Computed values

* freestanding (111)-oriented nonpolar Pbcn ZrO₂ thin film with a thickness of 5 cation layers, 2 O removed from each face of the 48 Å² slab cell with 2 F added for each one, indexed using cell edges of 5.0, 5.6 and 5.2 Å: r2SCAN+rVV10 (remark: not checked against measurements; the Pbcn crystal isn't quite a minimum) mean bond length of O bound to 3 cations (at the surface) 2.12 Å, mean Bader charge of O bound to 3 cations (at the surface) -1.34 e
* a free-standing (112) film of 8 cation layers cut from tetragonal (P42/nmc) HfO2, indexed on a 3.6 × 3.6 × 5.2 Å cell, with 3 × (O replaced by 2 F) on each face per 36 Å² cell: r2SCAN+rVV10 (remark: not checked against measurements; the film left that phase as it relaxed, and what it became depends on the search) mean bond length of O bound to 3 cations (at the surface) 2.05 Å, mean Bader charge of O bound to 3 cations (at the surface) -1.29 e